| Crystal | Theory | Remark | Harmonic average of the effective mass of holes over crystal directions [m_e] |
|---|---|---|---|
| 2H-GaCuO2 | WC | doubtful | 3.455 |